First-principles data

Compound; Case; Theory; Closest Li-Mo separation at the solute atom [angstrom]; Bader charge of the Li solute [e]; Voronoi volume of the Li solute [Å³]
Li at the Σ5 symmetric tilt grain boundary with [001] tilt axis and (310) GB plane in bcc Mo; most stable site, one solute atom per 0.78 nm²; r2SCAN meta-GGA; 2.53; 0.82; 16.3